Calculated properties

Crystal	Symmetry	System	Method	Remark	Result
indium aluminum arsenide In3AlAs4	#215	Ca_In, ordered phase of the alloy, optimal growth conditions for incorporation, chemical potentials of -2.58 eV (Ca) and -0.67 eV (In) relative to their elemental references	r2SCAN+rVV10 with HSE06 band edges	the defect may not keep this charge in a larger cell; not checked against measurements	formation energy in the +1 charge state with the Fermi level at the valence band maximum 2.56 eV
copper dialuminide (CuAl2)	#140	freestanding 1.1 nm (100) film, ordered nitrogen adsorption at 3.5 atoms/nm² on the upper face of a slab of 11 atomic planes, each side ending in Al initially 1.09 Å from the Al plane beneath	DFT (r2SCAN)	partly reconstructed from the ideal cut	Fermi-level DOS normalized per conductor atom 0.448 states/(eV atom)